Computed values

Cd2OS (P3m1), neutral Va_Cd defect (next to 1 O), 36-atom cell, from the pure elements / OFR2 (remark: doubtful: it includes the strain energy of another functional's geometry) / formation enthalpy 3.5 eV
Ti2TaNbC2 (titanium tantalum niobium carbide) (P3m1), neutral Va_C defect (next to 3 Nb and 3 Ta), 48-atom cell, from the pure elements / GGA-PBEsol / formation enthalpy 2.6 eV
Na3BS3 (sodium orthothioborate) (C2/c), neutral Va_B defect, 28-atom cell, from the pure elements / r²SCAN+rVV10 / formation enthalpy 3.0 eV
Cs2ScAgF6 (cesium scandium silver fluoride) (Fm-3m), neutral Va_Ag defect, 40-atom cell, from the pure elements / PET-OMat-S+D3(BJ) (machine-learned potential) / formation enthalpy 0.6 eV
Cr2NiB2 (chromium nickel boride) (P4/mbm), neutral B_Ni defect, 40-atom cell, from the pure elements / HSE (remark: doubtful: it includes the strain energy of another functional's geometry) / formation enthalpy 1.0 eV
NbMo2Se6 (niobium molybdenum selenide), neutral Va_Se defect (next to 3 Mo) in a sheet, 27-atom cell, from the pure elements / GGA-PBEsol / formation enthalpy 2.7 eV
Zr5Sn3N (zirconium tin nitride) (P63/mcm), neutral Va_Zr defect (17-fold site), 36-atom cell, from the pure elements / GGA-PBEsol / formation enthalpy 3.5 eV
MgGeNb2O8 (Cm), neutral Mg_i defect, 36-atom cell, from the pure elements / r²SCAN / formation enthalpy -0.2 eV
Na2FeSe2 (sodium iron selenide) (Ibam), neutral Va_Na defect, 30-atom cell, from the pure elements / PET-OMat-S (machine-learned potential) (remark: not the ground state) / formation enthalpy 1.3 eV
Ag2Al intermetallic (P-62m), neutral Al_i defect, 27-atom cell, Al-rich / PET-OMAD-S (machine-learned potential) / formation enthalpy 3.1 eV
Y3Zn4Ga4 intermetallic (C2/m), neutral Va_Zn defect, 33-atom cell, from the pure elements / MACE-MPA-0 (machine-learned potential) / formation enthalpy 1.0 eV
In2Ga3P4As (Cm), neutral Va_In defect (next to 3 As and 1 P), 30-atom cell, from the pure elements / GGA-PBEsol / formation enthalpy 2.1 eV
Hf5ZrC3N3 (Amm2), neutral Zr_Hf defect (next to 4 C and 2 N), 24-atom cell, from the pure elements / PET-OMat-S (machine-learned potential) / formation enthalpy 0.2 eV
TiNi7 (P-6m2), neutral Ni vacancy (site 2 of 3), 24-atom cell, Ni-rich / r²SCAN / formation enthalpy 1.4 eV
SrNiGe2 (strontium nickel germanide) (P2/m), neutral Ni_i defect, 32-atom cell, from the pure elements / GGA-PBEsol / formation enthalpy 0.9 eV
Sc6In2N (scandium indium nitride) (Fm-3m), neutral H_i defect, 36-atom cell, from the pure elements / optPBE-vdW (remark: doubtful: it includes the strain energy of another functional's geometry) / formation enthalpy -0.7 eV
Ti2Co2Cu2GaAl (P-4m2), neutral Ti vacancy (site 2 of 2), 32-atom cell, from the pure elements / PET-OMat-S (machine-learned potential) / formation enthalpy 1.2 eV
TaCuGe2 (tantalum copper germanide) (P4/nmm), neutral Cu_Ta defect, 32-atom cell, from the pure elements / MACE-MPA-0 (machine-learned potential) / formation enthalpy 2.1 eV
Sr2CoO2Cl2 (I4/mmm), neutral H_i defect, 35-atom cell, from the pure elements / r²SCAN / formation enthalpy 1.3 eV
SrCuP (P-6m2), neutral P vacancy, 24-atom cell, from the pure elements / GGA-PBEsol / formation enthalpy 3.5 eV
In2Ga2AlAs5 (indium gallium aluminum arsenide) (I-4m2), neutral Va_As defect (next to 2 Ga and 2 In), 30-atom cell, from the pure elements / r²SCAN / formation enthalpy 3.0 eV
LaAu9Zn3 intermetallic (P-1), neutral Va_Zn defect (6-fold site), 26-atom cell, from the pure elements / HSE (remark: doubtful: it includes the strain energy of another functional's geometry) / formation enthalpy 0.9 eV
Sb3Se4, neutral Va_Sb defect (site 1 of 2) in a sheet, 28-atom cell, Sb-rich / BEEF-vdW (remark: doubtful: it includes the strain energy of another functional's geometry) / formation enthalpy -1.3 eV
Y3Ag3SnSe8 (yttrium silver tin selenide) (R-3m), neutral Y_Ag defect, 30-atom cell, from the pure elements / GAM (remark: doubtful: it includes the strain energy of another functional's geometry) / formation enthalpy -3.2 eV
MgCu6Si2 (magnesium copper silicide) (P4/mmm), neutral Va_Si defect, 36-atom cell, from the pure elements / rev-vdW-DF2 (remark: doubtful: it includes the strain energy of another functional's geometry) / formation enthalpy 0.5 eV
MgZn5SeTe5 (P3m1), neutral Zn_i defect, 36-atom cell, from the pure elements / GGA-PBEsol / formation enthalpy 1.7 eV
BaCaZnSe3 (Cmcm), neutral Ba vacancy, 36-atom cell, from the pure elements / SevenNet-l3i5+D3(BJ) (machine-learned potential) / formation enthalpy 5.8 eV
Hf4ZrS6Se4 (P3m1), neutral Se_S defect (site 1 of 6), 45-atom cell, from the pure elements / PET-MAD-S 1.6 (machine-learned potential) (remark: doubtful: it includes the strain energy of another functional's geometry) / formation enthalpy 0.5 eV
ordered PbSe0.375Te0.625 (P2/m), neutral Va_Te defect (site 1 of 3), 32-atom cell, from the pure elements / DFT-LDA (remark: doubtful: it includes the strain energy of another functional's geometry) / formation enthalpy 2.4 eV
YSc4AlN6 (yttrium scandium aluminum nitride) (Pm), neutral Al_Sc defect (site 2 of 4), 24-atom cell, from the pure elements / GGA-PBEsol / formation enthalpy 2.0 eV
zinc-blende InSb (F-43m), neutral In vacancy, 32-atom cell, Sb-rich / PET-OMat-S (machine-learned potential) / formation enthalpy 1.9 eV
ordered InP0.5As0.5 (P3m1), neutral Va_As defect (site 1 of 4), 48-atom cell, from the pure elements / r²SCAN+D3(BJ)-ATM (remark: doubtful) / formation enthalpy 2.8 eV